HSE06 on r2SCAN geometries gives an In atom (bonded to 5 O and 1 H; to 6 O without the defect; 2.12 Å from the defect) at an O vacancy holding one H (charge +1; as H on metal; the missing O was bonded to 3 In; nearest metals In at 1.9 Å, In at 2.1 Å, In at 2.1 Å, Zn at 3.2 Å and Zn at 3.4 Å) in a-InGaZnO₄ (low density, 4.75 g/cc) (remark: such values missed their lab check, which had only other elements; a learned potential made the glass) a quadrupole coupling C_Q of ¹¹⁵In of -258 MHz.